| compound | space group | theory | remark | result |
|---|---|---|---|---|
| MgBe2Te3 | Cc | r2SCAN and r2SCAN+rVV10 | signs depend on the cell's orientation | r23 (ionic) 0.28 pm/V; r62 (ionic) -0.55 pm/V; r21 (ionic) -0.56 pm/V; r13 (ionic) 0.34 pm/V; r11 (ionic) 0.65 pm/V; r51 (ionic) 0.37 pm/V |
| Ni3(AsO4)2 | Cmce | r2SCAN+U | - | vibrational Helmholtz energy A_vib at 50 K 74 meV atom⁻¹; vibrational Helmholtz energy A_vib at 100 K 73 meV atom⁻¹; vibrational Helmholtz energy A_vib at 200 K 66 meV atom⁻¹; vibrational Helmholtz energy A_vib at 298 K 52 meV atom⁻¹; vibrational Helmholtz energy A_vib at 600 K -25 meV atom⁻¹; vibrational Helmholtz energy A_vib at 1000 K -181 meV atom⁻¹ |